DFT results

Q: What does B2GP-PLYP-D3(BJ)//ωB97X-D3(BJ) give for the gas-phase dissociative ionization e⁻ + TiCpMe2 → TiCpMe + CH3⁺ + 2 e⁻ (remark: not checked against measurements)?
A: The thermodynamic threshold energy at 0 K is 12.25 eV.

Task: estimate the r2SCAN-D4//ωB97X-D3(BJ) result for the gas-phase dissociative ionization e⁻ + SnCl2Br2 → SnCl2Br⁺ + Br + 2 e⁻ (remark: not checked against measurements).
Answer: thermodynamic threshold energy at 0 K 11.56 eV